DFT results

With B3LYP-D4/C-PCM with 12 explicit outer waters, we obtain for aqueous [La(C6H5O7)(OH)(H2O)5]⁻ (square antiprismatic, singlet, ligand bound by 2 carboxyl O, protonated at alcohol O; ligand, in any protonation state: citrate) a mean lanthanum–carboxyl oxygen bond length of 2.548 Å, a mean bond length ⟨La–OH⟩ of 2.537 Å, an average lanthanum–water bond length of 2.667 Å, a number of hydrogen bonds donated to outer-sphere water molecules of 7 and a no. of H-bonds accepted from outer H₂O of 10.